DFT results

At the r2SCAN meta-GGA level, an O atom (neighbours Ga at 1.85 Å (which has 4 O), In at 2.11 Å (5 O), In at 2.21 Å (6 O); 2.43 Å from the defect) at interstitial H (charge 0; as H on metal; nearest metals Zn at 1.7 Å, In at 2.1 Å, Ga at 2.7 Å, Zn at 2.8 Å and Ga at 3.0 Å) in melt-quenched amorphous InGaZnO4 (quench rate 270 K/ps) (remark: a learned potential made the glass; the structure isn't a minimum in HSE06; this form is never the stable one in HSE06) shows a s-channel spin population in the atom's projector augmented-wave sphere of 0.003 electrons and a n_p↑ − n_p↓ within the atomic PAW sphere of 0.141 electrons.